Calculated properties

crystal & space group & system & method & remark & result \\
\hline
aluminum oxide (Al₂O₃) & - & primary Al recoil, corundum-type, 190-atom simulation cell at 0 K, primary knock-on atom bonded to 6 O, launched ~3° off [0001̄] and 61° off the vector to a bonded neighbour, aimed to miss the Al atom 3.8 Å ahead by 0.2 Å & r2SCAN molecular dynamics & - & farthest excursion of the struck atom (after a recoil of 4.8 eV) 1.83 Å; farthest excursion of the struck atom (after a recoil of 5.76 eV) 1.90 Å; farthest excursion of the struck atom (after a recoil of 6.91 eV) 1.98 Å; farthest excursion of the struck atom (after a recoil of 8.29 eV) 2.05 Å; farthest excursion of the struck atom (after a recoil of 9.95 eV) 2.13 Å; farthest excursion of the struck atom (after a recoil of 11.9 eV) 2.20 Å \\
BN & - & recoiling B atom, hexagonal BN structure, bonded to 3 N, 192-atom cell at 0 K, at r2SCAN+rVV10's lattice, kicked along [-1 0.31 0.69 0.57], 47° from pointing at a bonded neighbour, on a line that passes 0.8 Å from the N atom 4.0 Å ahead & r2SCAN molecular dynamics & - & farthest excursion of the struck atom (after a recoil of 11.9 eV) 1.30 Å; farthest excursion of the struck atom (after a recoil of 14.3 eV) 1.54 Å; farthest excursion of the struck atom (after a recoil of 17.2 eV) 1.90 Å; farthest excursion of the struck atom (after a recoil of 20.6 eV) 2.40 Å; farthest excursion of the struck atom (after a recoil of 22.6 eV) 2.71 Å; farthest excursion of the struck atom (after a recoil of 24.8 eV) 2.89 Å \\
HfO2 & - & recoiling Hf atom, monoclinic baddeleyite structure, axes a < b < c, β = 99°, bonded to 7 O, 192-atom cell at 0 K, kicked about 3° off the line of one of its bonds, away from that neighbour, 16° from pointing at a bonded neighbour, 68° from the c axis, on a line that passes 0.6 Å from the O atom 2.1 Å ahead & r2SCAN molecular dynamics & - & farthest excursion of the struck atom (after a recoil of 11.9 eV) 1.20 Å; farthest excursion of the struck atom (after a recoil of 17.2 eV) 1.47 Å; farthest excursion of the struck atom (after a recoil of 20.6 eV) 1.62 Å; farthest excursion of the struck atom (after a recoil of 24.8 eV) 1.81 Å; farthest excursion of the struck atom (after a recoil of 29.7 eV) 2.00 Å; farthest excursion of the struck atom (after a recoil of 35.7 eV) 2.25 Å \\
gallium nitride (GaN) & P6₃mc & primary Ga recoil, wurtzite, coordinated by 4 N, 192-atom supercell at 0 K, recoil direction about 3° from [112̄0] and 33° from the direction to a bonded neighbor, impact parameter 0.2 Å with the Ga atom 3.2 Å ahead & r2SCAN molecular dynamics & the pseudopotentials are a few % off in the closest collision & farthest excursion of the struck atom (after a recoil of 67.5 eV) 2.60 Å; farthest excursion of the struck atom (after a recoil of 74 eV) 2.65 Å \\